Relaxed structures from a DFT study of Ga on Si's site next to Ge on Si's site in SiO2 (P3221)

They can include metastable forms, forms that only their symmetry keeps from distorting, and reference structures, such as a clean host or a free molecule. Many lattices were held, and may come from another functional. Learned potentials proposed many of the starting structures, and made any amorphous part.

A supercell with the defect (1 Ga, 1 Ge, 96 O and 46 Si atoms, charge +1, net moment 2 μB), relaxed in HSE06:
144
Lattice="-12.2981 4.2602 0 -2.4596 -12.7805 0 7.3788 4.2602 10.8321" pbc="T T T"
Si -8.543 -6.27 0.001
Si -3.621 -6.27 0.001
Si -10.994 -1.968 0.016
Si -8.554 2.256 0.013
O -4.648 -10.278 0.642
O -11.988 -6.115 0.621
O -7.088 -6.026 0.64
O -2.16 -6.019 0.645
O -4.595 -1.747 0.609
O -12.012 2.561 0.616
O -9.541 -1.686 0.657
O -7.107 2.482 0.67
O -2.18 -11.023 1.148
O -4.646 1.754 1.139
O -9.527 -6.792 1.181
O -4.62 -6.751 1.169
O -11.979 -2.461 1.206
O -2.144 -2.471 1.168
O -7.054 -2.433 1.155
O -9.568 1.774 1.18
Si -3.634 -10.772 1.793
Si -11.015 -6.657 1.772
Si -6.079 -6.511 1.803
Si -1.166 -6.529 1.798
Si -8.509 -2.202 1.776
Si -3.615 -2.234 1.793
Si -6.085 1.993 1.82
Si -11.023 2.059 1.774
O -9.02 -3.647 2.324
O -11.538 -8.035 2.41
O -4.13 -3.615 2.441
O 0.676 -3.604 2.371
O -6.593 -7.885 2.462
O -1.653 -7.901 2.464
O -6.599 0.618 2.491
O -1.684 0.632 2.455
O -3.548 -9.65 2.949
O -6.021 -5.37 2.943
O -11.03 -5.579 2.996
O -1.133 -5.4 2.982
O -8.468 -1.161 3.005
O 1.312 -1.172 3.007
O -3.557 -1.118 2.957
O -6.001 3.128 2.966
Ge -9.941 -4.396 3.547
Si -0.325 -4.137 3.492
Si -7.533 -8.508 3.612
Si -2.607 -8.53 3.61
Si -5.068 -4.248 3.595
Si -2.637 0.031 3.607
Si -10.008 4.215 3.626
Si -7.513 -0.023 3.658
O -11.041 -3.024 4.065
O -8.476 -7.347 4.237
O -3.571 1.173 4.244
O -3.531 -7.386 4.256
O -6 -3.118 4.263
O -1.214 -3.085 4.283
O -8.479 1.096 4.294
O 1.384 1.123 4.254
O -4.137 -4.888 4.743
O 0.799 -4.551 4.692
O -1.662 -9.158 4.756
O -6.576 -0.644 4.811
O -1.707 -0.583 4.784
O -9.074 3.599 4.781
O -4.157 3.665 4.793
O -9.036 -4.854 4.917
Si -3.615 -6.257 5.403
Si -6.013 -2.016 5.442
Si -8.548 2.229 5.442
Si 1.299 2.243 5.416
Si -3.631 2.277 5.422
Si -8.526 -6.306 5.468
Si -1.188 -1.938 5.458
Ga 1.425 -6.092 5.601
O -2.158 -5.976 6.037
O -4.53 -1.76 6.017
O 0.304 -1.757 6.025
O -9.198 -1.651 6.009
O 2.761 2.49 6.049
O -7.07 -6.069 6.085
O -7.099 2.487 6.085
O -2.17 2.496 6.062
O -4.599 -6.762 6.576
O 2.734 -2.526 6.595
O -4.629 1.771 6.582
O 0.286 1.761 6.576
O -7.091 5.958 6.594
O 0.245 -6.825 6.655
O -6.899 -2.549 6.687
O -2.12 -2.455 6.657
Si -6.047 -6.54 7.239
Si -1.222 -6.518 7.238
Si 1.276 -2.264 7.219
Si -6.078 2.007 7.238
Si -1.173 1.99 7.226
Si 3.75 1.985 7.223
Si -8.382 -2.266 7.256
Si -3.606 -2.238 7.251
O -1.798 -7.89 7.836
O 0.722 -3.665 7.811
O -9.061 -3.618 7.82
O -4.123 -3.623 7.883
O -6.576 0.627 7.896
O -1.688 0.605 7.871
O 3.204 0.616 7.864
O -4.101 4.865 7.895
O -5.987 -5.408 8.381
O -1.149 -5.402 8.402
O 1.342 -1.161 8.389
O -3.587 -1.113 8.406
O -6.011 3.137 8.388
O -1.122 3.086 8.41
O 3.84 3.128 8.355
O 3.929 -5.461 8.468
Si 2.304 -8.495 8.989
Si -5.069 -4.257 9.026
Si -0.187 -4.267 9.017
Si -2.624 0.009 9.045
Si 2.286 -0.017 9.028
Si -0.201 4.248 9.032
Si -5.075 4.273 9.035
Si -7.48 -0.005 9.07
O 1.364 -7.365 9.641
O -6.035 -3.132 9.657
O -1.1 -3.112 9.661
O 3.845 -3.147 9.696
O 1.359 1.123 9.684
O -3.533 1.164 9.704
O -6.009 5.426 9.661
O -1.131 5.371 9.712
O 0.803 3.65 10.145
O -4.143 -4.882 10.195
O 0.767 -4.878 10.164
O -6.526 -0.593 10.232
O -1.705 -0.63 10.209
O 3.238 -0.641 10.171
O -4.17 3.661 10.222
O 5.687 3.669 10.161
Si 1.282 -6.261 10.816
Si -6.083 -2.023 10.825
Si 1.326 2.28 10.804
Si 6.206 2.295 10.807
